When ZrNbSi2 [Pmc21] is calculated with DFT-r2SCAN, the closest Si–Si contact distance is 2.42 Å, the shortest Nb–Si bond length is 2.67 Å and the shortest Zr–Si bond length is 2.68 Å.
When ZnFeO(AsO4) [P212121] is calculated with DFT-HSE06, the calculated E_gap is 3.58 eV.
When SrIrCu2 [R-3m] is calculated with DFT-r2SCAN (remark: metallic, and in good metals electrons carry most of the heat), the B/G is 2.66, the longitudinal wave speed cL is 3.85 km s⁻¹, the transverse sound velocity is 1.93 km s⁻¹, the Debye-averaged speed of sound is 2.16 km s⁻¹, the characteristic Debye temperature Θ is 237 K and the glass limit of κ_lat is 0.58 W/m·K.
We ran DFT-r2SCAN on YHf2Co2 [I4/mmm] and found that its wavelength of the dip in reflectivity is 650 nm and its R_min at the reflectivity dip is 49 %.
We ran DFT-r2SCAN on RaMn2P2 [I4/mmm] and found that its principal component of the electric field gradient at the phosphorus site is -0.80 ×10²¹ V/m² and its η of the EFG at P is 0.00.
We ran DFT-r2SCAN on Pb6In10S21 [C2/m] and found that its energy separation between the two highest valence bands is 0.11 eV.
When CrNiRhPt [Pmmm] is calculated with DFT-r2SCAN, the ⟨V_Bader⟩(Cr) is 9.5 Å³, the ⟨V_Bader⟩(Ni) is 10.8 Å³, the ⟨V_Bader⟩(Rh) is 15.2 Å³ and the ⟨V_Bader⟩(Pt) is 17.6 Å³.
When LaInAs [P4/nmm] is calculated with r²SCAN+rVV10, the shortest In–As bond length is 2.67 Å and the shortest La–As bond length is 3.01 Å.